Simulation summary

cupric triflate (space group #2) was studied in r²SCAN+rVV10 and HSE06, where its static dielectric constant equals 3.6.